| compound | symmetry | functional | remark | result |
|---|---|---|---|---|
| In0.5Ga0.5As/In0.3125Al0.25Ga0.4375As on InP(001) | - | HSE06 + spin-orbit coupling | - | conduction band offset of In$_{0.3125}$Al$_{0.25}$Ga$_{0.4375}$As with respect to In$_{0.5}$Ga$_{0.5}$As 0.301 eV; valence band offset of In$_{0.5}$Ga$_{0.5}$As with respect to In$_{0.3125}$Al$_{0.25}$Ga$_{0.4375}$As 0.0613 eV; calculated E$_{g}$(In$_{0.5}$Ga$_{0.5}$As) 0.652 eV; calculated E$_{g}$(In$_{0.3125}$Al$_{0.25}$Ga$_{0.4375}$As) 1.01 eV |
| ThCuAs2 | P4/nmm | DFT (r2SCAN) | - | net magnetic moment μ 0.0 Bohr magnetons per atom |
| two-layer ScAgP$_{2}$Se$_{6}$ | - | r2SCAN+rVV10 | this method failed a lab check: work of separation | separation work 0.256 J/m2 |
| Rb$_{2}$Te (111) [Fm$\bar{3}$m] deposited on HfS$_{2}$ (0001) [P$\bar{3}$m1] | - | r2SCAN+rVV10 | - | interface separation energy 0.299 J/m2; shortest distance across the interface 3.43 Å; dipole potential step across the interface -1.63 eV |
| P-6m2 WC(10-10) on I4/mmm Ba3In2O6(001) | - | r2SCAN+rVV10 with HSE06 band edges | this method failed a lab check: a barrier's change between two metals on one substrate | n-type Schottky barrier 0.179 eV; p-type Schottky barrier 1.94 eV |
| Nb (110) [Im$\bar{3}$m] deposited on AlNbO$_{4}$ (001) [C2/m] | - | r2SCAN+rVV10 | - | shortest distance across the interface 2.12 Å; dipole potential step across the interface 0.968 eV |
| ZnSe$_{0.6875}$S$_{0.3125}$/Ge heterojunction on Ge(110) | - | HSE06 + spin-orbit coupling | this method failed a lab check: barrier for electrons | conduction band offset of Ge with respect to ZnSe0.6875S0.3125 -0.0163 eV |
| Y on AlAs(001) | - | DFT (r2SCAN) | - | interface energy per unit area -2.19 J/m2 |
| InS (010) [Pnnm] deposited on Cu$_{2}$MgSiSe$_{4}$ (010) [Pmn2$_{1}$] | - | r2SCAN+rVV10 | - | interface separation energy 0.424 J/m2; shortest distance across the interface 2.27 Å; dipole potential step across the interface 0.349 eV |
| CdSe (11$\bar{2}$0) [P6$_{3}$mc] deposited on MoO$_{3}$ (100) [Pnma] | - | r2SCAN+rVV10 | - | interface separation energy 0.201 J/m2; shortest distance across the interface 2.70 Å; dipole potential step across the interface -0.587 eV |
| bilayer with WSi$_{2}$N$_{4}$ on top of PtSTe | - | r2SCAN+rVV10 | - | binding energy E$_{b}$ 16.8 meV Å⁻²; van der Waals gap 3.62 Å; interlayer dipole step -0.171 eV |
| BeS (110) [F$\bar{4}$3m] deposited on CuInS$_{2}$ (101) [I$\bar{4}$2d] | - | r2SCAN+rVV10 | - | interface separation energy 0.775 J/m2; shortest distance across the interface 2.05 Å; dipole potential step across the interface -0.609 eV |
| TiSi$_{2}$ (010) [Cmcm] deposited on CdCN$_{2}$ (01$\bar{1}$2) [R$\bar{3}$m] | - | r2SCAN+rVV10 | - | shortest distance across the interface 2.22 Å; dipole potential step across the interface 0.850 eV |
| Nb$_{3}$Ge (110) [Pm$\bar{3}$n] deposited on AlSb (110) [F$\bar{4}$3m] | - | r2SCAN+rVV10 | this method failed a lab check: work of separation | interface separation energy 3.08 J/m2 |
| TlBiTe$_{2}$ (0001) [R$\bar{3}$m] deposited on NdNbO$_{4}$ (22$\bar{1}$) [C2/c] | - | r2SCAN+rVV10 with HSE06 band edges | 4f levels left out | valence band offset of TlBiTe$_{2}$ with respect to NdNbO$_{4}$ 3.23 eV; conduction band offset of TlBiTe$_{2}$ with respect to NdNbO$_{4}$ -1.76 eV |
| Au (100) [Fm$\bar{3}$m] deposited on ZrGe (001) [Pnma] | - | r2SCAN+rVV10 | - | interface separation energy 2.44 J/m2; shortest distance across the interface 2.54 Å; ΔΦ (Au relative to ZrGe) 1.36 eV |